DFT results

NbInB2O6 [Pmn21, No. 31] by DFT-r2SCAN → mean Bader basin volume (In) 30.8 Å³, mean Bader basin volume (Nb) 9.0 Å³, mean Bader basin volume (B) 1.7 Å³, mean Bader basin volume (O) 16.3 Å³
RhCrV [P4/nmm, No. 129] by DFT-r2SCAN → mean Bader basin volume (V) 10.1 Å³, mean Bader basin volume (Cr) 12.9 Å³, mean Bader basin volume (Rh) 17.0 Å³
scheelite-type silver pertechnetate [I41/a, No. 88] by DFT-r2SCAN → mean Bader basin volume (Ag) 17.2 Å³, mean Bader basin volume (Tc) 9.9 Å³, mean Bader basin volume (O) 13.5 Å³
Sn2AlMgSr [I-4m2, No. 119] by DFT-r2SCAN → mean Bader basin volume (Sr) 21.6 Å³, mean Bader basin volume (Mg) 7.2 Å³, mean Bader basin volume (Al) 20.6 Å³, mean Bader basin volume (Sn) 43.0 Å³
AlTaGe [Fdd2, No. 43] by DFT-r2SCAN → mean Bader basin volume (Ta) 18.0 Å³, mean Bader basin volume (Al) 10.3 Å³, mean Bader basin volume (Ge) 19.9 Å³
Ru2Nb2Y [I4/mmm, No. 139] by DFT-r2SCAN → mean Bader basin volume (Y) 16.4 Å³, mean Bader basin volume (Nb) 16.6 Å³, mean Bader basin volume (Ru) 25.3 Å³
Al2InCa6 [Immm, No. 71] by DFT-r2SCAN → mean Bader basin volume (Ca) 19.6 Å³, mean Bader basin volume (In) 67.9 Å³, mean Bader basin volume (Al) 52.7 Å³
Np2AcNa3Te6 [C2/m, No. 12] by r2SCAN+rVV10 → mean Bader basin volume (Na) 10.3 Å³, mean Bader basin volume (Ac) 27.0 Å³, mean Bader basin volume (Np) 24.1 Å³, mean Bader basin volume (Te) 50.2 Å³
SnZr2P [R3m, No. 160] by DFT-r2SCAN → mean Bader basin volume (Zr) 15.9 Å³, mean Bader basin volume (Sn) 30.7 Å³, mean Bader basin volume (P) 22.5 Å³
NaDy(SO4)2·H2O [P3121, No. 152] by DFT-r2SCAN → mean Bader basin volume (Na) 8.6 Å³, mean Bader basin volume (Dy) 12.7 Å³, mean Bader basin volume (H) 2.2 Å³, mean Bader basin volume (S) 3.4 Å³, mean Bader basin volume (O) 15.1 Å³
GdRbP2S6 [P-1, No. 2] by r2SCAN+rVV10 → mean Bader basin volume (Rb) 26.0 Å³, mean Bader basin volume (Gd) 17.2 Å³, mean Bader basin volume (P) 10.8 Å³, mean Bader basin volume (S) 29.5 Å³
Sc8Ge3Se4S [R-3m, No. 166] by DFT-r2SCAN → mean Bader basin volume (Sc) 11.4 Å³, mean Bader basin volume (Ge) 30.0 Å³, mean Bader basin volume (Se) 29.8 Å³, mean Bader basin volume (S) 26.6 Å³
Pd2Ag5F12 [P-1, No. 2] by DFT-r2SCAN → mean Bader basin volume (Ag) 18.1 Å³, mean Bader basin volume (Pd) 12.6 Å³, mean Bader basin volume (F) 13.6 Å³
BaPb3Ti4O12 [Pmm2] by DFT-r2SCAN → mean Bader basin volume (Ba) 20.8 Å³, mean Bader basin volume (Pb) 19.6 Å³, mean Bader basin volume (Ti) 7.2 Å³, mean Bader basin volume (O) 12.7 Å³
K2TlCdCl5 [Immm] by r2SCAN+rVV10 → mean Bader basin volume (K) 21.4 Å³, mean Bader basin volume (Tl) 35.6 Å³, mean Bader basin volume (Cd) 14.9 Å³, mean Bader basin volume (Cl) 32.9 Å³
Sc3Te3Se [I4132, No. 214] by r2SCAN+rVV10 → mean Bader basin volume (Sc) 11.7 Å³, mean Bader basin volume (Te) 39.3 Å³, mean Bader basin volume (Se) 31.0 Å³